Relaxed structures from a DFT study of the reaction O-H* + O-SbCl2* → (O)2SbCl* + HCl (later ligand exchange; following O-H* + SbCl3 → O-SbCl2* + HCl; the grafted Sb is bonded to one O of the surface) on amorphous SiO2 with 4.1 OH per nm²

They can include metastable forms and reference structures, such as a clean host or a free molecule. Learned potentials proposed many of the starting structures, and made any amorphous part.

A slab (Cl2H11O60SbSi29), relaxed in r2SCAN+rVV10 with the first 34 atoms held:
103
Lattice="12.0481 0 0 -0.1842 12.0409 0 0 0 25" pbc="T T F"
H 6.495 8.504 6
H 1.397 2.37 6.221
H 5.891 4.253 6.189
H 11.44 11.547 6.235
O 0.269 11.591 6.618
O 0.771 2.226 6.933
O 8.161 3.645 7.092
H 10.633 4.226 7.212
Si 6.606 3.958 7.436
Si 6.571 8.685 7.449
Si 0.771 0.764 7.654
O 7.192 10.182 7.744
H 2.94 4.14 7.884
Si 9.444 3.98 8.027
O 5.941 2.668 8.148
O 7.549 7.546 8.092
O 5.076 8.57 8.086
O 2.237 0.405 8.21
O 6.488 5.182 8.481
O 9.145 0.083 8.704
O 11.695 0.874 8.784
O 9.067 5.368 8.81
O 3.884 10.753 8.875
O 9.703 2.679 8.951
Si 7.654 6.183 8.968
Si 7.948 10.878 9.001
Si 3.326 0.06 9.347
Si 10.2 1.178 9.301
Si 4.285 9.267 9.312
O 8.806 9.659 9.647
O 2.968 8.441 9.835
O 6.863 11.426 10.101
O 5.329 9.28 10.562
O 2.308 11.819 10.685
Si 3.022 4.298 9.33
O 3.043 5.895 9.441
O 4.473 1.162 9.66
Si 5.369 2.511 9.67
O 4.385 3.74 9.991
O 1.809 3.619 10.17
O 7.32 6.418 10.536
Si 2.866 7.015 10.56
O 6.533 2.62 10.807
O 10.348 1.091 10.903
O 1.418 6.761 11.248
Si 9.196 9.468 11.214
O 10.685 9.989 11.488
O 11.729 3.264 11.562
O 4.14 7.026 11.574
Si 1.296 3.311 11.677
O 8.999 7.956 11.716
Si 7.106 11.488 11.705
O 9.043 3.175 11.785
Si 10.449 2.352 11.922
Si 4.96 8.403 11.912
O 7.963 0.859 12.042
Si 7.607 2.432 12.014
Si 7.652 7.08 11.967
Si 2.01 0.28 12.141
O 8.181 10.36 12.103
O 1.954 1.918 12.223
O 0.328 11.794 12.36
O 6.407 8.001 12.489
O 1.666 4.569 12.674
Si 1.167 6.132 12.722
O 5.861 11.319 12.723
O 3.96 9.256 12.844
Si 11.43 10.574 12.796
O 7.927 6.044 13.17
O 11.691 6.176 13.289
O 0.243 9.324 13.346
O 2.755 11.618 13.271
O 10.719 1.819 13.419
O 7.121 2.762 13.521
O 1.954 7.174 13.697
O 10.361 11.218 13.854
Si 3.363 10.269 13.958
Si 1.166 8.452 14.363
Si 5.946 11.276 14.376
Si 10.279 0.671 14.476
H 8.006 10.398 14.477
Si 8.225 6.463 14.728
O 9.693 7.18 14.745
O 8.733 0.945 14.821
Si 11.187 6.599 14.801
O 6.213 0.73 14.942
Si 7.366 1.856 14.876
O 2.281 9.487 14.884
O 7.13 10.265 14.857
O 4.568 10.672 14.935
H 7.026 8.351 15.14
O 7.101 7.409 15.359
O 0.129 7.755 15.398
O 8.334 5.112 15.632
O 11.184 5.269 15.732
O 11.217 0.807 15.788
H 9.219 4.975 16.004
H 7.523 3.703 16.075
Sb 0.405 3.797 16.073
O 7.3 2.758 16.186
H 10.836 1.119 16.615
Cl 1.987 5.123 17.168
Cl 11.192 3.146 17.96

A slab (Cl2H11O60SbSi29), relaxed in r2SCAN+rVV10 with the first 34 atoms held:
103
Lattice="12.0481 0 0 -0.1842 12.0409 0 0 0 25" pbc="T T F"
H 6.495 8.504 6
H 1.397 2.37 6.221
H 5.891 4.253 6.189
H 11.44 11.547 6.235
O 0.269 11.591 6.618
O 0.771 2.226 6.933
O 8.161 3.645 7.092
H 10.633 4.226 7.212
Si 6.606 3.958 7.436
Si 6.571 8.685 7.449
Si 0.771 0.764 7.654
O 7.192 10.182 7.744
H 2.94 4.14 7.884
Si 9.444 3.98 8.027
O 5.941 2.668 8.148
O 7.549 7.546 8.092
O 5.076 8.57 8.086
O 2.237 0.405 8.21
O 6.488 5.182 8.481
O 9.145 0.083 8.704
O 11.695 0.874 8.784
O 9.067 5.368 8.81
O 3.884 10.753 8.875
O 9.703 2.679 8.951
Si 7.654 6.183 8.968
Si 7.948 10.878 9.001
Si 3.326 0.06 9.347
Si 10.2 1.178 9.301
Si 4.285 9.267 9.312
O 8.806 9.659 9.647
O 2.968 8.441 9.835
O 6.863 11.426 10.101
O 5.329 9.28 10.562
O 2.308 11.819 10.685
Si 3.024 4.299 9.326
O 3.051 5.896 9.433
O 4.472 1.163 9.661
Si 5.367 2.513 9.669
O 4.385 3.743 9.991
O 1.812 3.611 10.159
O 7.339 6.413 10.544
Si 2.861 7.012 10.554
O 6.53 2.636 10.807
O 10.353 1.09 10.901
O 1.407 6.744 11.224
Si 9.187 9.48 11.22
O 10.675 10.002 11.496
O 11.74 3.259 11.558
O 4.129 7.028 11.576
O 9.054 3.191 11.75
Si 1.306 3.304 11.667
O 9.001 7.969 11.732
Si 7.101 11.501 11.708
Si 10.451 2.358 11.909
Si 4.957 8.401 11.91
O 7.969 0.874 12.016
Si 7.621 2.447 11.994
Si 7.659 7.085 11.975
Si 2.005 0.275 12.138
O 8.166 10.368 12.103
O 1.961 1.913 12.223
O 0.321 11.795 12.344
O 6.403 7.996 12.48
O 1.685 4.56 12.661
Si 1.157 6.117 12.7
O 5.849 11.374 12.731
Si 11.44 10.568 12.798
O 3.975 9.259 12.856
O 7.937 6.077 13.204
O 11.683 6.135 13.266
O 0.242 9.315 13.346
O 2.729 11.601 13.275
O 10.692 1.83 13.412
O 7.178 2.781 13.516
O 1.942 7.165 13.666
O 10.412 11.217 13.889
Si 3.345 10.257 13.965
Si 1.143 8.418 14.361
Si 5.902 11.363 14.385
Si 10.292 0.672 14.467
O 8.712 0.826 14.757
Si 8.148 6.519 14.769
H 7.995 10.816 14.846
O 6.185 0.824 14.948
Si 7.428 1.857 14.854
Si 11.282 6.399 14.851
O 2.27 9.453 14.884
O 7.121 10.412 14.902
O 4.54 10.719 14.933
O 9.731 6.761 14.965
H 7.273 8.691 15.007
O 7.269 7.753 15.268
O 0.107 7.692 15.377
O 11.598 5.069 15.7
O 7.63 5.313 15.749
O 11.191 0.88 15.795
Sb 0.853 3.623 15.851
H 7.668 3.72 16.027
O 7.599 2.749 16.158
Cl 2.658 5.014 16.449
H 6.961 5.63 16.364
H 10.813 1.208 16.616
Cl 0.141 3.071 18.025

A slab (Cl2H11O60SbSi29), relaxed in r2SCAN+rVV10 with the first 34 atoms held:
103
Lattice="12.0481 0 0 -0.1842 12.0409 0 0 0 25" pbc="T T F"
H 6.495 8.504 6
H 1.397 2.37 6.221
H 5.891 4.253 6.189
H 11.44 11.547 6.235
O 0.269 11.591 6.618
O 0.771 2.226 6.933
O 8.161 3.645 7.092
H 10.633 4.226 7.212
Si 6.606 3.958 7.436
Si 6.571 8.685 7.449
Si 0.771 0.764 7.654
O 7.192 10.182 7.744
H 2.94 4.14 7.884
Si 9.444 3.98 8.027
O 5.941 2.668 8.148
O 7.549 7.546 8.092
O 5.076 8.57 8.086
O 2.237 0.405 8.21
O 6.488 5.182 8.481
O 9.145 0.083 8.704
O 11.695 0.874 8.784
O 9.067 5.368 8.81
O 3.884 10.753 8.875
O 9.703 2.679 8.951
Si 7.654 6.183 8.968
Si 7.948 10.878 9.001
Si 3.326 0.06 9.347
Si 10.2 1.178 9.301
Si 4.285 9.267 9.312
O 8.806 9.659 9.647
O 2.968 8.441 9.835
O 6.863 11.426 10.101
O 5.329 9.28 10.562
O 2.308 11.819 10.685
Si 3.009 4.288 9.332
O 2.989 5.883 9.472
O 4.471 1.165 9.66
Si 5.367 2.515 9.671
O 4.383 3.748 9.987
O 1.803 3.571 10.15
O 7.316 6.418 10.535
Si 2.846 7.023 10.575
O 6.53 2.624 10.812
O 10.348 1.088 10.902
Si 9.202 9.468 11.211
O 1.404 6.813 11.292
O 10.695 9.974 11.485
O 11.727 3.265 11.561
O 4.134 7.028 11.575
Si 1.294 3.302 11.668
O 8.999 7.955 11.712
Si 7.111 11.486 11.705
O 9.046 3.172 11.783
Si 10.452 2.347 11.927
Si 4.959 8.401 11.909
O 7.959 0.859 12.044
Si 7.609 2.433 12.015
Si 7.651 7.083 11.962
Si 2.013 0.279 12.144
O 8.188 10.36 12.099
O 1.949 1.912 12.225
O 0.34 11.77 12.372
O 6.405 7.999 12.49
O 1.692 4.579 12.622
Si 1.177 6.122 12.746
O 5.87 11.308 12.727
O 3.962 9.254 12.847
Si 11.43 10.559 12.799
O 7.932 6.05 13.168
O 11.709 6.151 13.347
O 2.772 11.624 13.269
O 10.724 1.802 13.413
O 0.237 9.299 13.352
O 7.134 2.761 13.527
O 1.964 7.156 13.739
O 10.353 11.194 13.85
Si 3.378 10.279 13.956
Si 1.184 8.458 14.365
Si 5.964 11.272 14.379
Si 10.311 0.655 14.48
H 8.034 10.42 14.531
Si 8.236 6.47 14.721
O 9.7 7.203 14.732
O 8.763 0.951 14.828
Si 11.193 6.633 14.826
O 6.24 0.723 14.946
Si 7.394 1.851 14.877
O 2.292 9.498 14.884
O 7.143 10.256 14.863
O 4.584 10.668 14.937
H 7.033 8.347 15.136
O 7.114 7.409 15.37
O 0.158 7.771 15.433
O 8.356 5.121 15.626
Cl 1.546 3.291 15.744
O 11.259 0.673 15.78
H 9.256 4.93 15.928
O 11.179 5.366 15.853
H 7.532 3.701 16.069
O 7.309 2.758 16.187
H 11.213 1.418 16.389
Sb 0.406 4.722 17.188
Cl 10.867 3.161 17.975

A slab (ClH10O60SbSi29), relaxed in r2SCAN+rVV10 with the first 34 atoms held:
101
Lattice="12.0481 0 0 -0.1842 12.0409 0 0 0 25" pbc="T T F"
H 6.495 8.504 6
H 1.397 2.37 6.221
H 5.891 4.253 6.189
H 11.44 11.547 6.235
O 0.269 11.591 6.618
O 0.771 2.226 6.933
O 8.161 3.645 7.092
H 10.633 4.226 7.212
Si 6.606 3.958 7.436
Si 6.571 8.685 7.449
Si 0.771 0.764 7.654
O 7.192 10.182 7.744
H 2.94 4.14 7.884
Si 9.444 3.98 8.027
O 5.941 2.668 8.148
O 7.549 7.546 8.092
O 5.076 8.57 8.086
O 2.237 0.405 8.21
O 6.488 5.182 8.481
O 9.145 0.083 8.704
O 11.695 0.874 8.784
O 9.067 5.368 8.81
O 3.884 10.753 8.875
O 9.703 2.679 8.951
Si 7.654 6.183 8.968
Si 7.948 10.878 9.001
Si 3.326 0.06 9.347
Si 10.2 1.178 9.301
Si 4.285 9.267 9.312
O 8.806 9.659 9.647
O 2.968 8.441 9.835
O 6.863 11.426 10.101
O 5.329 9.28 10.562
O 2.308 11.819 10.685
Si 3.014 4.297 9.33
O 3.02 5.893 9.454
O 4.472 1.163 9.659
Si 5.363 2.514 9.667
O 4.384 3.746 9.988
O 1.805 3.6 10.157
O 7.321 6.42 10.535
Si 2.854 7.019 10.57
O 6.527 2.616 10.807
O 10.342 1.094 10.904
Si 9.199 9.47 11.213
O 1.412 6.785 11.271
O 11.727 3.272 11.546
O 10.682 10.002 11.494
O 4.14 7.025 11.572
Si 1.296 3.316 11.672
O 9.002 7.959 11.714
Si 7.105 11.485 11.703
O 9.036 3.178 11.779
Si 10.449 2.364 11.913
Si 4.962 8.398 11.91
Si 7.605 2.43 12.006
Si 7.657 7.079 11.966
Si 2.011 0.287 12.141
O 7.958 0.856 12.052
O 8.182 10.359 12.106
O 1.952 1.92 12.215
O 0.328 11.8 12.369
O 6.41 7.996 12.492
O 1.677 4.578 12.647
Si 1.168 6.129 12.742
O 5.862 11.303 12.719
O 3.964 9.254 12.845
Si 11.432 10.579 12.802
O 7.946 6.037 13.16
O 11.698 6.186 13.317
O 0.247 9.329 13.345
O 2.761 11.621 13.266
O 10.711 1.837 13.41
O 7.118 2.751 13.52
O 1.963 7.177 13.712
O 10.366 11.219 13.877
Si 3.365 10.272 13.953
Si 1.17 8.456 14.362
H 7.981 10.296 14.363
Si 5.956 11.242 14.369
Si 10.313 0.693 14.472
Si 8.263 6.425 14.722
O 9.7 7.199 14.739
O 8.767 0.972 14.849
Si 11.198 6.611 14.829
O 7.142 10.229 14.837
O 6.243 0.693 14.943
Si 7.377 1.83 14.856
O 2.278 9.502 14.884
O 4.572 10.664 14.936
H 7.033 8.266 15.201
O 7.116 7.321 15.396
O 0.134 7.784 15.411
O 8.416 5.04 15.556
O 11.271 0.931 15.756
O 11.26 5.303 15.772
H 7.256 3.721 15.941
O 7.274 2.773 16.157
H 11.393 0.222 16.389
Sb 9.852 4.356 16.734
Cl 9.548 5.995 18.392

A slab (ClH10O60SbSi29), relaxed in r2SCAN+rVV10 with the first 34 atoms held:
101
Lattice="12.0481 0 0 -0.1842 12.0409 0 0 0 25" pbc="T T F"
H 6.495 8.504 6
H 1.397 2.37 6.221
H 5.891 4.253 6.189
H 11.44 11.547 6.235
O 0.269 11.591 6.618
O 0.771 2.226 6.933
O 8.161 3.645 7.092
H 10.633 4.226 7.212
Si 6.606 3.958 7.436
Si 6.571 8.685 7.449
Si 0.771 0.764 7.654
O 7.192 10.182 7.744
H 2.94 4.14 7.884
Si 9.444 3.98 8.027
O 5.941 2.668 8.148
O 7.549 7.546 8.092
O 5.076 8.57 8.086
O 2.237 0.405 8.21
O 6.488 5.182 8.481
O 9.145 0.083 8.704
O 11.695 0.874 8.784
O 9.067 5.368 8.81
O 3.884 10.753 8.875
O 9.703 2.679 8.951
Si 7.654 6.183 8.968
Si 7.948 10.878 9.001
Si 3.326 0.06 9.347
Si 10.2 1.178 9.301
Si 4.285 9.267 9.312
O 8.806 9.659 9.647
O 2.968 8.441 9.835
O 6.863 11.426 10.101
O 5.329 9.28 10.562
O 2.308 11.819 10.685
Si 3.016 4.301 9.333
O 3.021 5.895 9.471
O 4.472 1.162 9.658
Si 5.364 2.512 9.665
O 4.384 3.744 9.989
O 1.804 3.608 10.16
O 7.297 6.462 10.512
Si 2.855 7.025 10.583
O 6.537 2.61 10.795
O 10.348 1.099 10.903
Si 9.186 9.467 11.214
O 1.415 6.794 11.295
O 10.671 10.003 11.469
O 11.729 3.284 11.555
O 4.136 7.04 11.59
Si 1.298 3.325 11.675
O 9.004 7.958 11.736
Si 7.097 11.496 11.707
O 9.043 3.174 11.778
Si 10.457 2.366 11.919
Si 4.978 8.402 11.926
Si 7.608 2.434 12
Si 7.663 7.065 11.954
Si 2.001 0.295 12.133
O 7.97 0.86 12.058
O 8.151 10.342 12.104
O 1.955 1.928 12.214
O 0.31 11.823 12.339
O 6.418 7.958 12.521
O 1.684 4.582 12.657
O 5.851 11.35 12.725
Si 1.169 6.131 12.762
Si 11.426 10.592 12.766
O 4.004 9.268 12.878
O 7.991 5.894 13.002
O 11.701 6.168 13.349
O 0.272 9.359 13.297
O 2.739 11.622 13.258
O 10.745 1.821 13.408
O 7.091 2.78 13.497
O 1.942 7.186 13.744
O 10.337 11.207 13.828
Si 3.374 10.297 13.963
H 7.788 10.069 14.185
Si 1.154 8.491 14.35
Si 10.303 0.668 14.447
Si 5.955 11.321 14.383
Si 8.515 5.785 14.523
O 9.242 4.347 14.759
O 9.659 6.915 14.836
O 8.793 1.059 14.865
Si 7.396 1.903 14.853
Si 11.248 6.57 14.887
O 2.278 9.517 14.882
O 7.178 10.384 14.859
O 4.554 10.759 14.944
O 6.247 0.779 14.957
O 0.063 7.87 15.381
O 7.208 5.95 15.476
O 11.292 0.828 15.727
O 11.563 5.343 15.896
H 7.041 3.756 16.039
O 7.364 2.855 16.162
H 11.398 0.082 16.319
Sb 10.308 3.909 16.35
H 7.393 6.201 16.388
Cl 9.139 5.249 17.951

A slab (ClH10O60SbSi29), relaxed in r2SCAN+rVV10 with the first 34 atoms held:
101
Lattice="12.0481 0 0 -0.1842 12.0409 0 0 0 25" pbc="T T F"
H 6.495 8.504 6
H 1.397 2.37 6.221
H 5.891 4.253 6.189
H 11.44 11.547 6.235
O 0.269 11.591 6.618
O 0.771 2.226 6.933
O 8.161 3.645 7.092
H 10.633 4.226 7.212
Si 6.606 3.958 7.436
Si 6.571 8.685 7.449
Si 0.771 0.764 7.654
O 7.192 10.182 7.744
H 2.94 4.14 7.884
Si 9.444 3.98 8.027
O 5.941 2.668 8.148
O 7.549 7.546 8.092
O 5.076 8.57 8.086
O 2.237 0.405 8.21
O 6.488 5.182 8.481
O 9.145 0.083 8.704
O 11.695 0.874 8.784
O 9.067 5.368 8.81
O 3.884 10.753 8.875
O 9.703 2.679 8.951
Si 7.654 6.183 8.968
Si 7.948 10.878 9.001
Si 3.326 0.06 9.347
Si 10.2 1.178 9.301
Si 4.285 9.267 9.312
O 8.806 9.659 9.647
O 2.968 8.441 9.835
O 6.863 11.426 10.101
O 5.329 9.28 10.562
O 2.308 11.819 10.685
Si 3.016 4.296 9.331
O 3.019 5.892 9.457
O 4.472 1.163 9.659
Si 5.365 2.513 9.668
O 4.386 3.746 9.989
O 1.808 3.598 10.16
O 7.319 6.417 10.535
Si 2.852 7.019 10.572
O 6.53 2.611 10.81
O 10.341 1.09 10.903
Si 9.203 9.467 11.211
O 1.41 6.784 11.275
O 11.728 3.266 11.549
O 10.69 9.99 11.486
O 4.137 7.028 11.576
Si 1.297 3.314 11.674
O 9.002 7.956 11.71
Si 7.108 11.482 11.703
O 9.04 3.174 11.778
Si 10.452 2.356 11.917
Si 4.96 8.401 11.911
Si 7.608 2.429 12.009
Si 7.654 7.082 11.963
Si 2.011 0.284 12.142
O 7.958 0.853 12.065
O 8.185 10.357 12.102
O 1.953 1.918 12.219
O 0.329 11.795 12.367
O 6.409 8 12.488
O 1.675 4.577 12.65
Si 1.166 6.129 12.746
O 5.863 11.301 12.717
O 3.965 9.256 12.848
Si 11.43 10.575 12.798
O 7.938 6.047 13.166
O 11.696 6.178 13.325
O 2.764 11.621 13.267
O 10.712 1.826 13.413
O 0.243 9.328 13.351
O 7.13 2.76 13.523
O 1.958 7.178 13.715
O 10.343 11.217 13.843
Si 3.368 10.274 13.958
Si 1.169 8.46 14.369
H 8.001 10.318 14.386
Si 5.962 11.246 14.366
Si 10.319 0.672 14.476
Si 8.245 6.468 14.72
O 9.695 7.216 14.734
Si 11.19 6.62 14.829
O 7.151 10.238 14.837
O 6.263 0.698 14.936
O 8.793 1.012 14.893
Si 7.388 1.843 14.862
O 2.285 9.498 14.886
O 4.578 10.671 14.936
H 7.041 8.332 15.187
O 7.108 7.383 15.377
O 0.135 7.779 15.416
O 8.367 5.093 15.583
O 11.307 0.691 15.755
O 11.222 5.314 15.784
H 7.205 3.736 15.938
O 7.267 2.792 16.16
H 11.278 1.419 16.376
Sb 9.788 4.449 16.781
Cl 9.509 6.132 18.386

A slab (ClH10O60SbSi29), relaxed in r2SCAN+rVV10 with the first 34 atoms held:
101
Lattice="12.0481 0 0 -0.1842 12.0409 0 0 0 25" pbc="T T F"
H 6.495 8.504 6
H 1.397 2.37 6.221
H 5.891 4.253 6.189
H 11.44 11.547 6.236
O 0.269 11.59 6.618
O 0.771 2.226 6.933
O 8.161 3.645 7.092
H 10.634 4.226 7.212
Si 6.606 3.958 7.436
Si 6.571 8.685 7.449
Si 0.771 0.764 7.654
O 7.192 10.182 7.744
H 2.94 4.14 7.884
Si 9.444 3.98 8.027
O 5.941 2.668 8.148
O 7.549 7.546 8.092
O 5.076 8.57 8.086
O 2.237 0.405 8.21
O 6.488 5.182 8.481
O 9.145 0.083 8.704
O 11.695 0.874 8.784
O 9.067 5.368 8.81
O 3.884 10.753 8.875
O 9.703 2.679 8.951
Si 7.654 6.183 8.968
Si 7.948 10.878 9
Si 3.326 0.06 9.346
Si 10.2 1.178 9.301
Si 4.285 9.267 9.312
O 8.806 9.659 9.647
O 2.968 8.441 9.835
O 6.863 11.426 10.101
O 5.329 9.28 10.562
O 2.308 11.819 10.685
Si 3.014 4.297 9.33
O 3.018 5.893 9.453
O 4.471 1.163 9.66
Si 5.362 2.515 9.667
O 4.382 3.746 9.988
O 1.805 3.599 10.157
O 7.322 6.419 10.536
Si 2.855 7.018 10.57
O 6.527 2.619 10.807
O 10.344 1.094 10.904
Si 9.199 9.47 11.213
O 1.412 6.786 11.272
O 11.728 3.272 11.548
O 10.683 10.002 11.495
O 4.14 7.025 11.572
Si 1.296 3.316 11.673
O 9.002 7.959 11.713
Si 7.107 11.485 11.703
O 9.037 3.18 11.774
Si 10.448 2.365 11.913
Si 4.962 8.398 11.91
O 7.958 0.858 12.048
Si 7.606 2.432 12.003
Si 7.658 7.079 11.967
Si 2.011 0.286 12.14
O 8.184 10.361 12.105
O 1.953 1.92 12.215
O 0.328 11.8 12.37
O 6.41 7.996 12.491
O 1.68 4.577 12.647
Si 1.17 6.128 12.742
O 5.863 11.305 12.721
O 3.964 9.254 12.845
Si 11.434 10.577 12.803
O 7.945 6.041 13.165
O 11.7 6.185 13.316
O 0.25 9.328 13.344
O 2.762 11.62 13.267
O 10.706 1.837 13.41
O 7.125 2.755 13.518
O 1.965 7.175 13.712
O 10.372 11.217 13.882
Si 3.366 10.272 13.953
Si 1.172 8.455 14.362
H 8 10.341 14.423
Si 5.954 11.249 14.371
Si 10.312 0.693 14.471
Si 8.259 6.442 14.725
O 9.701 7.206 14.735
O 8.762 0.958 14.841
Si 11.197 6.612 14.826
O 7.14 10.24 14.849
O 6.237 0.704 14.941
Si 7.38 1.831 14.853
O 2.28 9.501 14.885
O 4.572 10.665 14.936
H 7.038 8.293 15.189
O 7.117 7.349 15.39
O 0.136 7.782 15.41
O 8.405 5.065 15.577
O 11.262 0.94 15.76
O 11.25 5.302 15.768
H 7.277 3.724 15.935
O 7.291 2.776 16.153
H 11.396 0.229 16.388
Sb 9.836 4.432 16.789
Cl 9.562 6.173 18.347

A slab (ClH10O60SbSi29), relaxed in r2SCAN+rVV10 with the first 34 atoms held:
101
Lattice="12.0481 0 0 -0.1842 12.0409 0 0 0 25" pbc="T T F"
H 6.495 8.504 6
H 1.397 2.37 6.221
H 5.891 4.253 6.189
H 11.44 11.547 6.235
O 0.269 11.591 6.618
O 0.771 2.226 6.933
O 8.161 3.645 7.092
H 10.633 4.226 7.212
Si 6.606 3.958 7.436
Si 6.571 8.685 7.449
Si 0.771 0.764 7.654
O 7.192 10.182 7.744
H 2.94 4.14 7.884
Si 9.444 3.98 8.027
O 5.941 2.668 8.148
O 7.549 7.546 8.092
O 5.076 8.57 8.086
O 2.237 0.405 8.21
O 6.488 5.182 8.481
O 9.145 0.083 8.704
O 11.695 0.874 8.784
O 9.067 5.368 8.81
O 3.884 10.753 8.875
O 9.703 2.679 8.951
Si 7.654 6.183 8.968
Si 7.948 10.878 9.001
Si 3.326 0.06 9.347
Si 10.2 1.178 9.301
Si 4.285 9.267 9.312
O 8.806 9.659 9.647
O 2.968 8.441 9.835
O 6.863 11.426 10.101
O 5.329 9.28 10.562
O 2.308 11.819 10.685
Si 3.014 4.297 9.33
O 3.019 5.893 9.453
O 4.472 1.163 9.659
Si 5.363 2.514 9.667
O 4.383 3.746 9.988
O 1.805 3.6 10.157
O 7.321 6.42 10.535
Si 2.855 7.018 10.569
O 6.527 2.617 10.808
O 10.342 1.094 10.904
Si 9.199 9.47 11.214
O 1.412 6.785 11.271
O 11.727 3.271 11.548
O 10.683 10.002 11.494
O 4.14 7.025 11.572
Si 1.296 3.316 11.672
O 9.001 7.959 11.714
Si 7.106 11.485 11.703
O 9.036 3.179 11.776
Si 10.448 2.364 11.913
Si 4.962 8.399 11.91
Si 7.605 2.431 12.006
Si 7.657 7.079 11.966
Si 2.011 0.287 12.141
O 7.957 0.857 12.051
O 8.183 10.361 12.105
O 1.953 1.92 12.215
O 0.328 11.801 12.369
O 6.409 7.996 12.492
O 1.678 4.578 12.647
Si 1.169 6.129 12.741
O 5.862 11.302 12.719
O 3.963 9.253 12.845
Si 11.433 10.579 12.802
O 7.945 6.038 13.161
O 11.698 6.186 13.314
O 0.248 9.329 13.343
O 2.762 11.621 13.267
O 10.707 1.837 13.41
O 7.122 2.753 13.52
O 1.963 7.176 13.712
O 10.369 11.218 13.88
Si 3.365 10.272 13.953
Si 1.17 8.456 14.362
H 7.988 10.312 14.385
Si 5.955 11.244 14.369
Si 10.313 0.693 14.472
Si 8.261 6.43 14.723
O 9.699 7.201 14.737
O 8.765 0.966 14.847
Si 11.197 6.612 14.826
O 7.141 10.234 14.841
O 6.24 0.697 14.94
Si 7.378 1.83 14.856
O 2.278 9.502 14.885
O 4.572 10.663 14.936
H 7.032 8.272 15.198
O 7.115 7.328 15.393
O 0.133 7.784 15.409
O 8.413 5.047 15.562
O 11.268 0.938 15.757
O 11.256 5.301 15.766
H 7.258 3.719 15.943
O 7.28 2.771 16.158
H 11.397 0.23 16.389
Sb 9.847 4.386 16.754
Cl 9.555 6.07 18.371
